Computed values

GGA-PBEsol run on monoclinic Ca4F4OS (space group C2/m) finished: lowest zone-centre optic mode frequency (negative when imaginary) = 35.58 1/cm, average ε_∞ = 3.205, directionally averaged long-wavelength refractive index = 1.790
HSE run on AlCHf2 MAX phase finished: E_f = -0.80 eV atom⁻¹
r2SCAN+D3(BJ) run on Hf2SnS2Se4 (space group P3m1) (remark: without LO-TO splitting) finished: highest optical phonon frequency at Γ = 331 1/cm
PET-MAD-S 1.6 (machine-learned potential) run on monoclinic AuCa4Cu3Ga2 (space group Cm) finished: lowest zone-centre optic mode frequency (negative when imaginary) = 61.12 1/cm